Computed values

Ce-doped polar orthorhombic ZrO₂ (Pca2₁) with Ce on 6.25% of cation sites, (001) thin film, in-plane biaxial strain -3%, one Zr₃₀Ce₂O₆₄ quasirandom supercell, homogeneous ferroelectric switching along the polar/spacer layer-exchange path by r²SCAN (remark: not checked against measurements) => polarization reversal barrier 35.1 meV per formula unit, energy of the switched state relative to the initial state, with the dopant sites unchanged 0.0 meV per formula unit, half the switched polarization along c 59.3 μC/cm²
a Si dangling bond (backed by two O and one Si) near the interface of SiO2 on Si0.75Ge0.25(110) strained to Si, 1.4 Å into the amorphous SiO2 from interface 1, total charge 0, reaction: Si-H → bare Si + H on a nearby anion by HISS + transition-state theory with a kT/h prefactor (remark: one path at one site in one model; the same calculation in HSE06 missed its lab check) => log10 of the forward rate constant (s⁻¹) from the ZPE-corrected barrier at 125 °C -33.4, log10 of the forward rate constant (s⁻¹) from the ZPE-corrected barrier at 400 °C -14.3, log10 of the reverse-reaction rate per second with zero-point vibrational energy correction, 125 °C 2.2, log10 of the reverse-reaction rate per second with zero-point vibrational energy correction, 400 °C 6.8
bare Ru(0001) slab, (cyclopentadienyl)tris(dimethylamido)hafnium adsorbed on a full inhibitor layer of CF3COOH (bound by CF3COOH → C2O2F3* + ½ H2; 6.3 per nm²), less one molecule per cell,, 1.57 nm² supercell by rev-vdW-DF2//r²SCAN+rVV10 (remark: not checked against measurements; the adsorbed precursor is ionized, so this holds only at about one per cell) => adsorption energy of the intact molecule, negative when bound -0.78 eV
HfO2 (Pca21), Si on Hf's site next to interstitial H, charge -1, C1 symmetry, local vibrational mode: the 3rd highest of 6, a bend or wag of H across its bond to Si by r²SCAN => isotopic shift Δν in the harmonic approximation (³⁰Si relative to ²⁸Si at the Si atom of the defect) -2.0 cm-1, ¹⁶O → ¹⁸O isotope shift of the harmonic frequency for an O atom 1.64 Å from the defect Si atom -14.1 cm-1
the gas-phase dissociation MoO2I → MoOI + O by PBE0-D3(BJ)//ωB97X-D3(BJ) (remark: not checked against measurements) => bond strength (BDE, 0 K) 6.02 eV
amorphous In-Ga-O with In:Ga = 1:1, O atom (bonded to 2 In and 1 Ga; 2.60 Å from the defect) at an O vacancy holding two H (charge 0; as two H on metals; the missing O was bonded to 1 In and 2 Ga; nearest metals Ga at 1.9 Å, Ga at 2.0 Å, In at 2.2 Å, In at 3.5 Å and Ga at 3.7 Å) by r²SCAN (remark: such values missed their lab check; a learned potential made the glass) => ¹⁷O quadrupolar coupling constant C_Q 5.12 MHz, EFG asymmetry parameter η 0.50
ruthenium interstitial in hydrogenated SiCN glass, 39 at.% hydrogen, 0 charge state, average over supercells by r²SCAN (remark: not checked against measurements; the glass is a bond-switching model; an electronic state is unsure; a saddle is unconfirmed; a lower path may be missing) => migration energy barrier to a distance of 10 Å, referenced to the lowest site 3.41 eV
[Al(H₂O)₆]^3+ + C₄H₅NO₄^2- = [Al(C₄H₅NO₄)(H₂O)₃]^+ + 3 H₂O (aqueous), ligand, in any protonation state: iminodiacetate by ωB97M-V/SMD//B3LYP-D4 with 12 explicit outer waters (remark: this method missed its lab check; the method's mean absolute error on like measurements is 1.8 log units; a structure keeps a stray imaginary mode) => binding constant expressed as log10 K at 25 °C 13.7, standard reaction free energy ΔG° at 25 °C -78.2 kJ/mol
P substituting for Si at the (011) twin boundary in C54 TiSi2, 0.88 solute atoms per nm², with a the shortest axis and c the longest by PBEsol (remark: not checked against measurements; the solute's site lies off the boundary plane) => ΔE_seg, most stable site, referenced to the like site in bulk TiSi₂ (negative for binding) 0.04 eV
alpha-quartz O₂Si, C(Si)–N(O) center, charge -1, C1 symmetry, local vibrational mode: the 2nd highest of 4, in a phonon gap by r²SCAN (remark: its lab check passed, but had no case like this; the structure may be metastable in r2SCAN) => wave number within the harmonic approximation 1003 cm-1, harmonic vibrational frequency with the defect's ¹⁴N replaced by ¹⁵N 998 cm-1, harmonic vibrational wavenumber after ¹²C → ¹³C isotopic substitution of the defect's C 989 cm-1, harmonic frequency with one ²⁸Si atom 1.63 Å from the defect's N replaced by ³⁰Si 997 cm-1
elementary step CH₂C* → CH₂* + C* on NiSi₂(111) with Si termination by RPBE//rev-vdW-DF2 (remark: the surface itself rearranges; a much lower path may exist) => activation energy from the adsorbed reactant 2.72 eV
monoclinic ordered Hf₀.₅Zr₀.₅O₂ (Pc), La(Zr) defect, polar orthorhombic phase, Hf and Zr in alternate (001) planes, charge +1, spin 1, about C1 symmetry, nucleus: Hf with 7 O at 2.02 to 2.31 Å, 5.14 Å from the atom with the most spin by r²SCAN on HSE06 geometries (remark: a lower, rearranged state exists; the defect's images may have set the spin's place; the isotropic part lacks core polarization) => A_iso(¹⁷⁷Hf) -10.9 MHz, b(¹⁷⁷Hf) in A∥ = a + 2b -0.49 MHz